{"compound": "amorphous InGaZnO4 generated with a cooling rate of 3 K/ps", "system": "In atom (neighbours O at 2.10, 2.12, 2.16, 2.23, 2.24 and 2.41 Å; nearest metal Zn at 2.95 Å; 4.71 Å from the defect) at an O vacancy (charge +1; the missing O was bonded to 1 Ga and 3 Zn; nearest metals Ga at 1.8 Å, Zn at 2.1 Å, Zn at 2.9 Å, Zn at 3.1 Å and Ga at 3.3 Å)", "method": "LAK on r2SCAN geometries", "remark": "not checked against measurements; a learned potential made the glass; it may ionize in a larger cell; the isotropic part lacks core polarization; this form is never the stable one in HSE06", "isotropic ¹¹⁵In hyperfine coupling [MHz]": 45.8, "principal ¹¹⁵In hyperfine value (smallest in size) [MHz]": 44.7, "principal ¹¹⁵In hyperfine value (middle in size) [MHz]": 45.0, "principal ¹¹⁵In hyperfine value (largest in size) [MHz]": 47.7}
{"compound": "CH2CCH2* + O* → CH2CCH* + OH* on Ru(0001)", "method": "rev-vdW-DF2", "remark": "this method missed its lab check", "activation barrier from the separately adsorbed reactants [eV]": 1.43}